## CoGaY3 (C2/m, monoclinic)
DFT (r2SCAN) results
average QTAIM atomic volume of Y: 19.8 Å3
average QTAIM atomic volume of Co: 28.9 Å3
average QTAIM atomic volume of Ga: 33.0 Å3

## AlMnV (P4/nmm, tetragonal)
DFT (r2SCAN) results
ε1 at 633 nm: 10
ε″(633 nm): 25